DFT results

Hf$_{4}$MnZn$_{3}$ [P4/mmm, tetragonal] by DFT-r2SCAN => net magnetic moment μ 0.00 μB/atom
BiInTe2 [R-3m] by Boltzmann equation in the hybrid HSE06 (remark: without scattering by electrons) => κ$_{ph}$ anisotropy ratio (max/min, 300 K, HSE06-BTE) 1.40, smallest eigenvalue of κ$_{lat}$ (HSE06, phonon BTE, T = 300 K) 0.75 W/(m·K), HSE06 lattice thermal conductivity κ$_{lat}$ at 300 K, averaged over x, y and z 0.948 W/(m·K)
layered perovskite Sr$_{2}$RuO$_{4}$ by r2SCAN, with independent particles => k$_{film}$(248 nm) 0.50, refractive index n of the film at 248 nm 2.14
KIrSe$_{2}$ [P-3m1, trigonal] by DFT-r2SCAN => rigidity modulus 37 GPa, Young's modulus E 92 GPa
Ni$_{2}$V$_{2}$O$_{7}$ [P2$_{1}$/c, monoclinic] by r2SCAN+U => E$_{f}$ -1.99 eV/atom
SmMoO$_{4}$Cl [C2/m, monoclinic] by DFT-HSE06 (remark: 4f levels left out) => calculated direct gap E$_{g}$^dir 4.42 eV, calculated band gap with SOC 4.04 eV
Sb$_{3}$AsS$_{6}$ [Pmc2$_{1}$, orthorhombic] by r2SCAN+rVV10 => atomic volume 24.0 Å3/atom
NdMo$_{6}$Te$_{8}$ [R-3, rhombohedral] by r2SCAN+rVV10 => largest principal plasma frequency 1.48 eV, largest minus smallest principal plasma frequency 0.32 eV
Zr$_{3}$S$_{4}$ [Cmmm, orthorhombic] by DFT-r2SCAN => mass per unit volume 4.84 g/cm3, signed distance to the hull of all other phases (positive above) 54 meV/atom, cohesive energy (E$_{coh}$) 5.94 eV/atom, Fermi-level density of states 0.48 per eV per atom
HfCoGe [Pnma, orthorhombic] by DFT-r2SCAN => second-highest principal plasma energy divided by the highest 0.83, solar-weighted absorptance of a planar surface 50 %, visible light transmission (VLT) at 10 nm film thickness 24.2 %, plasmonic quality factor −ε$_{1}$/ε$_{2}$ at 555 nm 0.00, R at 555 nm 49 %, reflectivity difference ΔR between polarisations at λ = 555 nm 4 points
BaCaTi$_{2}$O$_{6}$ [Amm2, orthorhombic] by DFT-HSE06 => highest Γ-point phonon frequency without LO–TO splitting (HSE06) 773 cm⁻¹, integrated molar absorption coefficient of the strongest IR line at the HSE06 level 4734 km/mol per formula unit, total IR intensity per unit volume (HSE06) 137.55 km/mol per Å³, strongest IR line intensity normalized to the sum of all IR intensities, calculated with HSE06 28 %, position of the strongest IR peak (HSE06) 100 cm⁻¹
ZnTeO$_{4}$ [P2/c, monoclinic] by DFT-r2SCAN => atomic volume 11.2 Å3/atom